Simulation summary

Calculations on the gas-phase ion-pair formation e⁻ + SiEtCl3 → SiEtCl2⁺ + Cl⁻ + e⁻ with PBE0-D3(BJ)//ωB97X-D3(BJ) (remark: not checked against measurements) yield a thermochemical threshold at 0 K of 8.38 eV.

Calculations on the gas-phase dissociative electron attachment e⁻ + IrHCl → IrH⁻ + Cl with r2SCAN-D4//ωB97X-D3(BJ) (remark: not checked against measurements) yield a thermochemical threshold at 0 K of 2.18 eV.

Calculations on the gas-phase dissociative electron attachment e⁻ + BCl2(Me-amd) → BCl(Me-amd)⁻ + Cl (Me-amd: N,N'-dimethylacetamidinato) with ωB97M-V//ωB97X-D3(BJ) (remark: not checked against measurements) yield a thermochemical threshold at 0 K of 3.99 eV.

With B2GP-PLYP-D3(BJ)//ωB97X-D3(BJ), we obtain for the gas-phase dissociative electron attachment e⁻ + GeMe3(NHtBu) → GeMe3⁻ + NHtBu (remark: not checked against measurements) a thermochemical threshold at 0 K of 2.40 eV.

Calculations on the gas-phase dissociative electron attachment e⁻ + MoCp2(OH)2 → MoCp(OH)2⁻ + Cp with r2SCAN-D4//ωB97X-D3(BJ) (remark: not checked against measurements) yield a thermochemical threshold at 0 K of 1.59 eV.

With B2GP-PLYP-D3(BJ)//ωB97X-D3(BJ), we obtain for the gas-phase dissociative ionization e⁻ + HNEtMe → NEtMe + H⁺ + 2 e⁻ (parent molecule: ethylmethylamine) (remark: this method's mean absolute error is over its lab check's limit) a thermochemical threshold at 0 K of 17.43 eV.

Calculations on the gas-phase dissociative electron attachment e⁻ + Ir(Me-amd) → Ir⁻ + Me-amd (Me-amd: N,N'-dimethylacetamidinato) with r2SCAN-D4//ωB97X-D3(BJ) (remark: not checked against measurements) yield a thermochemical threshold at 0 K of 1.43 eV.

Calculations on the gas-phase electron-impact dissociative ionization CrF + e⁻ → F⁺ + Cr + 2e⁻ with CCSD(T)//ωB97X-D3(BJ) (remark: not checked against measurements) yield a thermochemical threshold at 0 K of 22.36 eV.